amorphous MoO3 with an OH density of 4.1 nm⁻², as a model of native Mo oxide, reaction Ru(tmm)(CO)3 → Ru(tmm)(CO)2* + CO (Ru(tmm)(CO)3 = tricarbonyl(trimethylenemethane)ruthenium) at a full inhibitor layer of aniline (bound by aniline + OH* → C6H6N* + H2O; 2.7 per nm²), 1.46 nm² cell; rev-vdW-DF2//r²SCAN+rVV10 (remark: not checked against measurements; one patch of a glass that a learned potential made); adsorbed-product state energy with respect to the isolated reactants: 0.64 eV
a-HfO2 slab with 6.7 surface OH per nm², reaction O-[C5H10F3Si]* + Hf(NMe2)4 → O-Hf(NMe2)3* + [C5H10F3Si]NMe2 (Hf(NMe2)4 = tetrakis(dimethylamido)hafnium) at a full inhibitor layer of (dimethylamino)dimethyl(3,3,3-trifluoropropyl)silane (bound by SiMe2(C2H4CF3)(NMe2) + H* → SiC5H10F3* + C2H7N; 1.7 per nm²), 1.19 nm² cell; HSE06-D3(BJ)//r²SCAN+rVV10 (remark: not checked against measurements; one patch of a glass that a learned potential made; other bonds change too); adsorbed-product state energy with respect to the isolated reactants: -0.72 eV; reaction energy to the fully separated products, referenced to the separated reactants: -0.37 eV
bare Pt(111) surface, reaction Hf(OiPr)4 → Hf(OiPr)3* + OiPr* (Hf(OiPr)4 = tetraisopropoxohafnium), 1.67 nm² cell; optB88-vdW//r²SCAN+rVV10 (remark: not checked against measurements; its electronic state is in doubt); adsorbed-product state energy with respect to the isolated reactants: -1.85 eV
Ge(100)-(2×1):H with one H per dimer atom, reaction Ge-H* + Hf(NMe2)4 → Ge-Hf(NMe2)3* + HNMe2 (Hf(NMe2)4 = tetrakis(dimethylamido)hafnium), 1.28 nm² cell; optB88-vdW//r²SCAN+rVV10 (remark: not checked against measurements); adsorbed-product state energy with respect to the isolated reactants: -1.04 eV; reaction energy to the fully separated products, referenced to the separated reactants: -0.60 eV; E_des of the gaseous product: 0.44 eV
methylated amorphous SiO2 (a model of SiOCH), with 2.8 Si-CH3 and 1.4 OH per nm², carrying the product of O-H* + Mo(cht)(CO)3 → O-Mo(CO)3(cht·H)*, reaction Mo(CO)3(cht·H)* + H2 → Mo(CO)2(cht·H)(H2)* + CO, 1.45 nm² cell; r²SCAN+rVV10 (remark: not checked against measurements; one patch of a glass that a learned potential made; the precursor's own reaction is doubtful; the slab may have a lower form); adsorbed-product state energy with respect to the isolated reactants: 0.82 eV; reaction energy to the fully separated products, referenced to the separated reactants: 1.03 eV; E_des of the gaseous product: 0.21 eV
Si(100)-(2×1), with one H on each dimer atom, carrying the product of Ru(PhEt)(Et-chd) → Ru(PhEt)* + Et-chd, reaction RuH(PhEt)* + H2 → RuH2(PhEt·H)*, 1.18 nm² cell; ωB97M-V//r²SCAN+rVV10 (remark: not checked against measurements; the path runs on past a lower product; the precursor's own reaction is doubtful); adsorbed-product state energy with respect to the isolated reactants: 1.13 eV
bare Cu(111), reaction Mo(PhEt)2 → Mo(PhEt)* + PhEt* (Mo(PhEt)2 = bis(ethylbenzene)molybdenum), 1.48 nm² cell; optB88-vdW//r²SCAN+rVV10 (remark: not checked against measurements; a structure isn't fully relaxed); adsorbed-product state energy with respect to the isolated reactants: -1.43 eV
disordered RuO2 on Ru(0001) with an OH density of 3.8 nm⁻² (ruthenium native-oxide model), reaction O-H* + Ru(EtCp)2 → O-Ru(EtCp)* + EtCpH (Ru(EtCp)2 = bis(ethylcyclopentadienyl)ruthenium) at a full inhibitor layer of butanethiol (bound by BuSH + OH* → C4H9S* + H2O; 3.8 per nm²), less one molecule per cell,, 1.57 nm² cell; optB88-vdW//r²SCAN+rVV10 (remark: not checked against measurements; its electronic state is in doubt; one patch of a glass that a learned potential made; the reference layer relaxed to a lower form); adsorbed-product state energy with respect to the isolated reactants: 1.25 eV; reaction energy to the fully separated products, referenced to the separated reactants: 1.42 eV
bare Ir(111), reaction Ru(EtCp)2 → Ru(EtCp)* + EtCp* (Ru(EtCp)2 = bis(ethylcyclopentadienyl)ruthenium) at a full inhibitor layer of aniline (bound by aniline → aniline*; 1.3 per nm²), less one molecule per cell,, 1.59 nm² cell; optB88-vdW//r²SCAN+rVV10 (remark: not checked against measurements); adsorbed-product state energy with respect to the isolated reactants: -2.65 eV
pristine TiN(100), reaction C2F3O2* → CF3* + CO2 at a full inhibitor layer of CF3COOH (bound by CF3COOH → C2O2F3* + ½ H2; 5.6 per nm²), 1.78 nm² cell; optB88-vdW//r²SCAN+rVV10 (remark: r2SCAN+rVV10 missed its lab check on layers' densities and losses); ΔE_rxn (adsorbed products): 1.83 eV; reaction energy including product desorption: 2.24 eV; E_des of the gaseous product: 0.41 eV
Si0.5Ge0.5(100)-(2×1) with the dangling bond of each dimer atom saturated by one H, reaction Si-H* + MoOCl4 → Si-Cl* + MoHOCl3, 1.22 nm² cell; rev-vdW-DF2//r²SCAN+rVV10 (remark: not checked against measurements; one random arrangement of the alloy); adsorbed-product state energy with respect to the isolated reactants: -0.41 eV; reaction energy to the fully separated products, referenced to the separated reactants: -0.21 eV; E_des of the gaseous product: 0.19 eV
a-Al2O3 slab with 7.2 surface OH per nm², reaction O-H* + MoO2Cl2 → O-MoO2Cl* + HCl at a full inhibitor layer of octylphosphonic acid (bound by OctPO3H2 → OctPO3H2*; 4.5 per nm²), 1.11 nm² cell; ωB97M-V//r²SCAN+rVV10 (remark: not checked against measurements; one patch of a glass that a learned potential made; the reference layer relaxed to a lower form; the slab has a lower form); reaction energy to the fully separated products, referenced to the separated reactants: 1.82 eV
bare cubic TaN(100), distorted, reaction RuCpEt(CO)2 → C9H9O2Ru* + H* (by C-H scission, with the H going to the surface's N; RuCpEt(CO)2 = dicarbonyl(cyclopentadienyl)(ethyl)ruthenium), 1.54 nm² cell; r²SCAN+rVV10 (remark: not checked against measurements; a structure isn't fully relaxed; the ideal slab's distortion is peculiar to this cell); reaction energy from the separated reactants to the adsorbed products, with the surface annealed: -2.42 eV
β-Si3N4(0001) with 6.0 OH and 6.0 NH per nm², carrying the product of O-H* + Mo(NtBu)2(NMe2)2 → O-Mo(NtBu)2(NMe2)* + HNMe2, reaction Mo(NtBu)2(NMe2)* + H2 → MoH(NtBu)(NHtBu)(NMe2)*, 1.50 nm² cell; optB88-vdW//r²SCAN+rVV10 (remark: not checked against measurements; the precursor's own reaction is doubtful; the slab has a lower form); adsorbed-product state energy with respect to the isolated reactants: 0.11 eV
a-Ta2O5 slab with 4.7 surface OH per nm², reaction O-H* + MoCp2H2 → O-MoH2(C5H5)* + CpH (MoCp2H2 = bis(cyclopentadienyl)dihydridomolybdenum), 1.27 nm² cell; r²SCAN+rVV10 (remark: not checked against measurements; one patch of a glass that a learned potential made; the slab has a lower form); adsorbed-product state energy with respect to the isolated reactants: -0.34 eV; reaction energy to the fully separated products, referenced to the separated reactants: 1.04 eV; net reaction energy with reactants and products at infinite separation and the surface annealed: 0.94 eV; E_des of the gaseous product: 1.38 eV
bare W(110) surface, reaction MoOF4 → MoF4* + O* at a full inhibitor layer of butanethiol (bound by BuSH → C4H9S* + ½ H2; 6.1 per nm²), 1.48 nm² cell; r²SCAN+rVV10 (remark: not checked against measurements; the inhibitors move aside, over an unknown barrier); adsorbed-product state energy with respect to the isolated reactants: -2.27 eV
bare Co(0001), reaction Ru(acac)3 → C15H20O6Ru* + H* (by C-H scission; Ru(acac)3 = tris(acetylacetonato)ruthenium), 1.47 nm² cell; rev-vdW-DF2//r²SCAN+rVV10 (remark: not checked against measurements); adsorbed-product state energy with respect to the isolated reactants: -1.96 eV
hydroxylated monoclinic ZrO2(-111), with 4.5 bridging OH per nm², carrying the product of Ru(C6H6)(chd) → Ru(C6H6)* + chd, reaction Ru(C6H6)* + H2 → RuH(C6H6·H)*, 1.33 nm² cell; r²SCAN+rVV10 (remark: not checked against measurements; the path runs on past a lower product); adsorbed-product state energy with respect to the isolated reactants: -0.04 eV
bare Mo(110), reaction Ru(acac)2(CO)2 → Ru(acac)(CO)2* + acac* (Ru(acac)2(CO)2 = bis(acetylacetonato)dicarbonylruthenium), 1.54 nm² cell; RPBE//r²SCAN+rVV10 (remark: not checked against measurements; a structure isn't fully relaxed); adsorbed-product state energy with respect to the isolated reactants: -1.71 eV
amorphous WO3 with 4.1 OH per nm² (a model of tungsten's native oxide), carrying the product of Mo(C6H6)2 → Mo(C6H6)* + C6H6, reaction Mo(C6H6)* + H2 → MoH(C6H6)* + H* (with that H on an atom that held the fragment), 1.46 nm² cell; optB88-vdW//r²SCAN+rVV10 (remark: not checked against measurements; one patch of a glass that a learned potential made; the precursor's own reaction is doubtful); adsorbed-product state energy with respect to the isolated reactants: 0.30 eV
Cu2O(100) with 5.6 bridging OH per nm² (a model of copper's native oxide), carrying the product of O-H* + RuCpEt(CO)2 → O-RuEt(CO)2* + CpH, reaction RuEt(CO)2* + H2 → RuH(CO)2* + C2H6, 1.43 nm² cell; r²SCAN+rVV10 (remark: not checked against measurements; the precursor's own reaction is doubtful); reaction energy to the fully separated products, referenced to the separated reactants: 0.33 eV; net reaction energy with reactants and products at infinite separation and the surface annealed: -0.49 eV
OH-terminated hexagonal La2O3(0001) at a coverage of 10.0 OH nm⁻², reaction [C4H9S]* + MoO2Cl2 → Cl* + [C4H9S]MoO2Cl at a full inhibitor layer of butanethiol (bound by BuSH + OH* → C4H9S* + H2O; 5.8 per nm²), 1.20 nm² cell; r²SCAN+rVV10 (remark: not checked against measurements; other bonds change too; the slab has a lower form; the surface has many forms, and lower ones may exist); reaction energy to the fully separated products, referenced to the separated reactants: -0.24 eV
bare Ru(0001) surface, reaction Ru(acac)3 → Ru(acac)2* + acac* (Ru(acac)3 = tris(acetylacetonato)ruthenium), 1.57 nm² cell; optB88-vdW//r²SCAN+rVV10 (remark: not checked against measurements); adsorbed-product state energy with respect to the isolated reactants: -3.79 eV